Calculated properties

At the HSE06 level, the C_{N}–Ga_{Al} complex in wurtzite AlN (space group P63mc) (charge 0, spin 1/2, about C1 symmetry, nucleus: Al with 3 N at 1.88 to 1.91 Å and 1 C at 1.94 Å, 1.94 Å from the atom with the most spin) (remark: the isotropic part lacks core polarization) shows a smallest-magnitude principal value of the ²⁷Al hyperfine tensor of -14.1 MHz, a principal ²⁷Al hyperfine coupling of second-largest magnitude of -22.4 MHz and a largest-magnitude principal value of the ²⁷Al hyperfine tensor of -23.4 MHz.
At the HSE06 level, the Hf_{Al}–V_{O} complex in alpha-Al2O3 (space group R-3c) (charge -2, spin 1/2, about C1 symmetry, nucleus: Al with 5 O at 1.85 to 2.13 Å, 2.59 Å from the atom with the most spin) (remark: the isotropic part lacks core polarization) shows a smallest-magnitude principal value of the ²⁷Al hyperfine tensor of 51.8 MHz, a principal ²⁷Al hyperfine coupling of second-largest magnitude of 56.7 MHz and a largest-magnitude principal value of the ²⁷Al hyperfine tensor of 74.2 MHz.